Calculations on Ni4PdIr3 (Pmm2) with DFT (PBEsol) yield a volume of 12.4 A^3/atom.
Calculations on MnRh2Pt6 (C2/m) with DFT (r2SCAN) (remark: not the ground state) yield a net magnetization of 0.51 Bohr magnetons per atom.
With DFT (r2SCAN), we obtain for Al2Ga2NP3 (Cm) a ΔE_f of -0.63 eV per atom.
With DFT (r2SCAN), we obtain for Ni3Pt2B2 (C2/m) a power reflection coefficient at 589 nm of 58.64 %, an index of refraction n for 589 nm light of 2.546, an imaginary part of the refractive index at 589 nm of 3.472, an index of refraction n for 193 nm light of 1.838 and an imaginary part of the refractive index at 193 nm of 1.640.
Calculations on CdAg2GeSe2Te2 (P1) with PET-MAD-S 1.6 (machine-learned potential) yield a Hill-averaged shear modulus G_H of 8.24 GPa, an E_Hill of 23.09 GPa, a ν (Hill average) of 0.402, a speed of sound (longitudinal, polycrystalline) of 2.971 km/s, a transverse elastic wave velocity in the polycrystal of 1.202 km/s and a θ_D^el of 130.9 K.
With DFT (r2SCAN), we obtain for V2CS (P63/mmc) a ΔE_f of -0.89 eV per atom.
Calculations on GaCo4 (I4/m) ((001) biaxial strain, ε = -2.4%) with hybrid DFT (HSE06) yield an electronic density of states near the Fermi level (within about 0.2 eV) of 0.291 states/eV per atom, a spin polarization ratio near the Fermi energy of -24.48 % and a largest local spin magnetic moment μ_spin of 1.780 μ_B.
Calculations on V2ZnO4 (R3m) (ferromagnetic order) with vdW-DF2 (remark: doubtful: it includes the strain energy of another functional's geometry) yield a ΔE_f of -2.34 eV per atom.
Calculations on InCu4Ca (F-43m) (at p = 4 GPa) with DFT (r2SCAN) yield a lattice parameter a of 7.106 Å, a mass density of 7.572 g/cm^3, a mean nearest-neighbour (NN) spacing of 2.648 Å, a minimum first-shell distance around In of 2.945 Å, a maximum first-shell bond length around indium of 3.077 Å and a relative volume variation of -3.717 %.
With SevenNet-l3i5 (machine-learned potential), we obtain for FeSi-type CrGe (+0.75% uniaxial strain parallel to [111]) an E_strained − E_unstrained of 0.427 meV atom⁻¹ and a uniaxial stress σ (positive in tension) of 1.352 GPa.
Calculations on WAs (Cmcm) ((001) biaxial strain, ε = +3%) with DFT (LDA) yield a volume of 15.6 A^3/atom.
With HISS, we obtain for NiSc (Pm-3m) a computed energy band gap of 0.00 eV.
Calculations on PbSiGe2 (Pmm2) ((001) biaxial strain, ε = -1.5%) with hybrid DFT (HSE06) yield a computed energy band gap of 0.00 eV.
With r²SCAN+D3(BJ), we obtain for C6H12N4O8Sn (P-1) a computed minimum direct band gap of 3.380 eV.
Calculations on C18H12F4 (P-1) (-1% uniaxial strain parallel to [010]) with r²SCAN+D3(BJ) yield an E_strained − E_unstrained of -0.054 meV atom⁻¹ and a uniaxial stress σ (positive in tension) of 0.045 GPa.
Calculations on WMoNbSSe5 (Cm) ((001) biaxial strain, ε = +3.6%) with rev-vdW-DF2 yield an electronic density of states near the Fermi level (within about 0.2 eV) of 0.357 states/eV per atom, an E_strained − E_unstrained of 31.23 meV atom⁻¹ and a ⟨σ_∥⟩ (tension positive) of 6.620 GPa.